Simulation summary

Within HSE, an iron–cadmium defect pair (FeGa–CdGa) in wurtzite GaN (charge -1, spin 5/2, about Cs symmetry, nucleus: Fe with 4 N at 1.90 to 1.99 Å, part of the defect and with the most spin) (remark: transition-metal guests' couplings missed their lab check; the orbital term is left out, and may be large) is found to have a principal ⁵⁷Fe hyperfine value (smallest in size) of -15.0 MHz, a principal ⁵⁷Fe hyperfine value (middle in size) of -15.0 MHz, a principal ⁵⁷Fe hyperfine value (largest in size) of -15.6 MHz and a core-polarization part of the isotropic ⁵⁷Fe hyperfine coupling of -27.2 MHz.